First-principles data

calcium tin telluride CaSn4Te5 in I4/mmm, #139, temperature: 300, mass of: Ca, mass: 118.7 by Boltzmann equation in r2SCAN+rVV10, with Ca's mass set to 118.7 => share of the lattice thermal conductivity that is tunnelling between modes at 300 K by the Boltzmann equation in r2SCAN, with one element's mass changed 21.13 %, share of the heat-carrying phonons' scattering that is by four-phonon collisions at 300 K by the Boltzmann equation in r2SCAN, with one element's mass changed 30.6 %, free path beyond which half of the heat is carried at 300 K by the Boltzmann equation in r2SCAN, with one element's mass changed 3.0 nm, lattice thermal conductivity along a at 300 K by the Boltzmann equation in r2SCAN, with one element's mass changed 1.73 W/(m K), lattice thermal conductivity along b at 300 K by the Boltzmann equation in r2SCAN, with one element's mass changed 1.73 W/(m K), lattice thermal conductivity along c at 300 K by the Boltzmann equation in r2SCAN, with one element's mass changed 0.97 W/(m K)
KMgAs in P4/nmm, temperature: 300, mass of: K, mass: 133.0 by Boltzmann equation in r2SCAN, with K's mass set to 133 => share of the lattice thermal conductivity that is tunnelling between modes at 300 K by the Boltzmann equation in r2SCAN, with one element's mass changed 2.13 %, share of the heat-carrying phonons' scattering that is by four-phonon collisions at 300 K by the Boltzmann equation in r2SCAN, with one element's mass changed 8.4 %, free path beyond which half of the heat is carried at 300 K by the Boltzmann equation in r2SCAN, with one element's mass changed 40.2 nm, lattice thermal conductivity along a at 300 K by the Boltzmann equation in r2SCAN, with one element's mass changed 3.44 W/(m K), lattice thermal conductivity along b at 300 K by the Boltzmann equation in r2SCAN, with one element's mass changed 3.44 W/(m K), lattice thermal conductivity along c at 300 K by the Boltzmann equation in r2SCAN, with one element's mass changed 1.25 W/(m K)
wurtzite-stannite ZnCu2GeS4 in Pmn2_1, #31, temperature: 300, mass of: Ge, mass: 28.1 by Boltzmann equation in r2SCAN, with Ge's mass set to 28.1 => share of the lattice thermal conductivity that is tunnelling between modes at 300 K by the Boltzmann equation in r2SCAN, with one element's mass changed 2.04 %, share of the heat-carrying phonons' scattering that is by four-phonon collisions at 300 K by the Boltzmann equation in r2SCAN, with one element's mass changed 12.6 %, free path beyond which half of the heat is carried at 300 K by the Boltzmann equation in r2SCAN, with one element's mass changed 212.3 nm, lattice thermal conductivity along a at 300 K by the Boltzmann equation in r2SCAN, with one element's mass changed 8.22 W/(m K), lattice thermal conductivity along b at 300 K by the Boltzmann equation in r2SCAN, with one element's mass changed 7.23 W/(m K), lattice thermal conductivity along c at 300 K by the Boltzmann equation in r2SCAN, with one element's mass changed 8.95 W/(m K)
cubic perovskite ZnKF3, temperature: 300, mass of: K, mass: 85.5 by Boltzmann equation in r2SCAN, with K's mass set to 85.5 => share of the lattice thermal conductivity that is tunnelling between modes at 300 K by the Boltzmann equation in r2SCAN, with one element's mass changed 13.75 %, share of the heat-carrying phonons' scattering that is by four-phonon collisions at 300 K by the Boltzmann equation in r2SCAN, with one element's mass changed 21.4 %, free path beyond which half of the heat is carried at 300 K by the Boltzmann equation in r2SCAN, with one element's mass changed 2.1 nm, lattice thermal conductivity along a at 300 K by the Boltzmann equation in r2SCAN, with one element's mass changed 2.74 W/(m K), lattice thermal conductivity along b at 300 K by the Boltzmann equation in r2SCAN, with one element's mass changed 2.74 W/(m K), lattice thermal conductivity along c at 300 K by the Boltzmann equation in r2SCAN, with one element's mass changed 2.74 W/(m K)
silver magnesium indium sulfide AgMg2InS4 in Pmn2_1, #31, temperature: 300, mass of: Mg, mass: 63.5 by Boltzmann equation in r2SCAN, with Mg's mass set to 63.5 => share of the lattice thermal conductivity that is tunnelling between modes at 300 K by the Boltzmann equation in r2SCAN, with one element's mass changed 3.73 %, share of the heat-carrying phonons' scattering that is by four-phonon collisions at 300 K by the Boltzmann equation in r2SCAN, with one element's mass changed 24.5 %, free path beyond which half of the heat is carried at 300 K by the Boltzmann equation in r2SCAN, with one element's mass changed 84.8 nm, lattice thermal conductivity along a at 300 K by the Boltzmann equation in r2SCAN, with one element's mass changed 3.11 W/(m K), lattice thermal conductivity along b at 300 K by the Boltzmann equation in r2SCAN, with one element's mass changed 2.60 W/(m K), lattice thermal conductivity along c at 300 K by the Boltzmann equation in r2SCAN, with one element's mass changed 3.10 W/(m K)
strontium cadmium oxide SrCd2O3 in Cmcm, #63, temperature: 300, mass of: Sr, mass: 40.1 by Boltzmann equation in r2SCAN, with Sr's mass set to 40.1 => share of the lattice thermal conductivity that is tunnelling between modes at 300 K by the Boltzmann equation in r2SCAN, with one element's mass changed 6.15 %, share of the heat-carrying phonons' scattering that is by four-phonon collisions at 300 K by the Boltzmann equation in r2SCAN, with one element's mass changed 14.8 %, free path beyond which half of the heat is carried at 300 K by the Boltzmann equation in r2SCAN, with one element's mass changed 42.5 nm, lattice thermal conductivity along a at 300 K by the Boltzmann equation in r2SCAN, with one element's mass changed 3.17 W/(m K), lattice thermal conductivity along b at 300 K by the Boltzmann equation in r2SCAN, with one element's mass changed 3.42 W/(m K), lattice thermal conductivity along c at 300 K by the Boltzmann equation in r2SCAN, with one element's mass changed 8.14 W/(m K)
chalcopyrite InLiTe2, temperature: 300, mass of: Li, mass: 107.9 by Boltzmann equation in r2SCAN+rVV10, with Li's mass set to 107.9 => share of the lattice thermal conductivity that is tunnelling between modes at 300 K by the Boltzmann equation in r2SCAN, with one element's mass changed 2.95 %, share of the heat-carrying phonons' scattering that is by four-phonon collisions at 300 K by the Boltzmann equation in r2SCAN, with one element's mass changed 19.7 %, free path beyond which half of the heat is carried at 300 K by the Boltzmann equation in r2SCAN, with one element's mass changed 72.9 nm, lattice thermal conductivity along a at 300 K by the Boltzmann equation in r2SCAN, with one element's mass changed 2.35 W/(m K), lattice thermal conductivity along b at 300 K by the Boltzmann equation in r2SCAN, with one element's mass changed 2.35 W/(m K), lattice thermal conductivity along c at 300 K by the Boltzmann equation in r2SCAN, with one element's mass changed 3.01 W/(m K)
Sn2Zn2SbAs3 in C2, #5, temperature: 300, mass of: Zn, mass: 9.0 by Boltzmann equation in r2SCAN+rVV10, with Zn's mass set to 9 => share of the lattice thermal conductivity that is tunnelling between modes at 300 K by the Boltzmann equation in r2SCAN, with one element's mass changed 0.31 %, share of the heat-carrying phonons' scattering that is by four-phonon collisions at 300 K by the Boltzmann equation in r2SCAN, with one element's mass changed 9.4 %, free path beyond which half of the heat is carried at 300 K by the Boltzmann equation in r2SCAN, with one element's mass changed 259.8 nm, lattice thermal conductivity along a at 300 K by the Boltzmann equation in r2SCAN, with one element's mass changed 15.23 W/(m K), lattice thermal conductivity along b at 300 K by the Boltzmann equation in r2SCAN, with one element's mass changed 14.27 W/(m K), lattice thermal conductivity along c at 300 K by the Boltzmann equation in r2SCAN, with one element's mass changed 16.04 W/(m K)